Calculated properties

Within HSE06 on r2SCAN+rVV10 geometries, wurtzite AlN with Zn on 16.7% of the cation sites and Si on 16.7% of the cation sites ((0001) film at -3% biaxial strain, one quasi-random Al32Zn8Si8N48 cell) (remark: this method missed its lab check) is found to have a computed bandgap (counting any defect levels) of 4.03 eV.
Within DFT (PBEsol), monoclinic (P21/c) Hf0.5Zr0.5O2 with Y on 6.25% of the cation sites, Ce on 3.12% of the cation sites and compensating vacancies on 1.56% of the O sites (stress-free, one quasi-random Zr15Hf14Y2CeO63 cell) (remark: not checked against measurements) is found to have a computed bandgap (counting any defect levels) of 1.96 eV.
Within r2SCAN+rVV10, AlN in the sodium chloride structure with Mg occupying 4.17% of the cation positions and O occupying 4.17% of the anion positions (zero pressure, one Al$_{46}$Mg$_{2}$N$_{46}$O$_{2}$ SQS) (remark: the same calculation in HSE06 missed its lab check) is found to have a computed bandgap (counting any defect levels) of 5.38 eV.
Within HSE06 on r2SCAN+rVV10 geometries, Ga/Sb co-substituted anatase TiO$_{2}$ with 1 Ga and 1 Sb on the Ti sublattice per 8 f.u. (lowest in energy of the arrangements tried, relaxed to σ$_{ij}$ = 0, P-42m space group) (remark: not checked against measurements) is found to have a computed bandgap of 3.83 eV.
Within DFT (LDA), Pca21-phase HfO$_{2}$ doped with 6.25% La and 3.12% Si (cation-site basis) and containing 1.56% compensating O vacancies (O-site basis) (zero pressure, one Hf$_{29}$La$_{2}$SiO$_{63}$ SQS) (remark: not checked against measurements; a more distorted form of the stress-free polar phase is lower) is found to have a computed bandgap (counting any defect levels) of 3.90 eV.
Within HSE06 on r2SCAN+rVV10 geometries, w-AlN:Sc with Sc at 33.3% of cation sites ((0001)-oriented film at -2% epitaxial strain, biaxial, one Al$_{32}$Sc$_{16}$N$_{48}$ special quasirandom structure, uniform switching through the hexagonal layered (h-BN-type) phase) is found to have a computed bandgap (at the transition state) of 2.53 eV.
Within DFT (PBEsol), w-Al$_{0.83}$Sc$_{0.17}$N:La with La at 4.17% of cation sites (zero pressure, one Al$_{38}$Sc$_{8}$La$_{2}$N$_{48}$ SQS) (remark: the same calculation in HSE06 missed its lab check) is found to have a computed bandgap (counting any defect levels) of 3.04 eV.
Within HSE06 on r2SCAN+rVV10 geometries, wurtzite ZnO with uncompensated vacancies on 4.17% of the O sites (stress-free, Zn48O46 cell, lowest unconstrained path found for polarization reversal in 48 formula units) is found to have a computed bandgap (at the transition state) of 2.81 eV.
antipolar o-ZrO$_{2}$ (Pbca) with 6.25% Al cation substitution compensated by 1.56% vacancies on the O sublattice (lattice-matched to the polar phase's (001) plane under -1% biaxial strain, own minimum-energy orientation, cation disorder from a single Zr$_{30}$Al$_{2}$O$_{63}$ SQS) was studied in HSE06 on r2SCAN+rVV10 geometries (remark: not checked against measurements), where its computed bandgap (counting any defect levels) equals 5.32 eV.
monoclinic (P21/c) ZrO2 with Sr on 6.25% of the cation sites and compensating vacancies on 3.12% of the O sites (clamped to the polar phase's (001) plane at +2% biaxial strain, in its own lowest orientation, one quasi-random Zr30Sr2O62 cell) was studied in DFT (r2SCAN) (remark: not checked against measurements), where its computed bandgap (counting any defect levels) equals 3.90 eV.
h-BN-like Al$_{0.75}$Sc$_{0.25}$N with 4.17% Gd substitution on the cation sublattice, layers constrained to be planar (zero pressure, one Al$_{34}$Sc$_{12}$Gd$_{2}$N$_{48}$ SQS) was studied in DFT (PBEsol) (remark: the same calculation in HSE06 missed its lab check; 4f levels left out), where its computed bandgap (counting any defect levels) equals 1.65 eV.
Within HSE06 on r2SCAN+rVV10 geometries, a rutile cell of 8 TiO$_{2}$ formula units in which 1 Ba and 2 Ta occupy Ti sites (minimum-energy configuration among those examined, no residual stress, sp. gr. Cm) (remark: not checked against measurements; the rutile cell is probably only metastable; the rutile cell is partly reconstructed) is found to have a computed bandgap of 4.46 eV.
HfO$_{2}$ with the monoclinic P21/c structure, Sc acceptors on 6.25% of the cation sublattice, O-site vacancies (1.56%) providing charge compensation (lattice-matched to the polar phase's (111) plane under 0% biaxial strain, own minimum-energy orientation, cation disorder from a single Hf$_{30}$Sc$_{2}$O$_{63}$ SQS) was studied in DFT (LDA) (remark: not checked against measurements; the monoclinic phase is strongly distorted), where its computed bandgap (counting any defect levels) equals 3.75 eV.
Within HSE06 on r2SCAN+rVV10 geometries, TiO$_{2}$:Sn (rutile, 1 Sn_Ti in 8 f.u.) (coherent (101) epilayer on RuO$_{2}$ substrate, SG P-1) (remark: not checked against measurements; for one orientation of the dopants) is found to have a computed bandgap of 3.60 eV.
Within DD-PBE0 on r2SCAN+rVV10 geometries, a (111) superlattice composed of the perovskites SrTiO$_{3}$ and CaHfO$_{3}$ (3 and 1 cation planes in turn, stress-free, space group R3) (remark: not checked against measurements) is found to have a computed bandgap of 4.21 eV.
polar Pca2₁ ZrO$_{2}$ containing Mg on 6.25% of cation sites together with compensating O-site vacancies on 3.12% of O sites (stress-free, one SQS (Zr$_{30}$Mg$_{2}$O$_{62}$), homogeneous switching, polar layers become spacers and spacers become polar) was studied in HSE06 on r2SCAN+rVV10 geometries, where its computed bandgap (at the transition state) equals 5.23 eV.